Simulation summary

We ran r2SCAN on Fe6Co2MnNi in #99 and found that its magnetic moment is 2.45 μB/atom.

When ZrNbC2 in #187 (under 5 GPa) is calculated with r2SCAN, the electronic DOS in a window of about ±0.2 eV centered on the Fermi energy is 0.492 states/eV per atom and the ⟨vF⟩ is 4.546 10⁵ m/s.

We ran r2SCAN on LaAgIn5 in P4/mmm (-0.75% biaxial strain in the (001) plane) and found that its calculated band-gap energy is 0.00 eV.

When Ti3GaN2 in #194 (under 10 GPa) is calculated with r2SCAN, the cell volume per atom is 11.2 Å3/atom.